TaInO<sub>4</sub> (Pnc2) / r2SCAN / energy separation ΔE to the next valence band: 0.14 eV
Ba2As2S5 (Pca21) / r²SCAN+rVV10 / average Bader charge of Ba: 1.51 e / average Bader charge of As: 0.81 e / average Bader charge of S: -0.93 e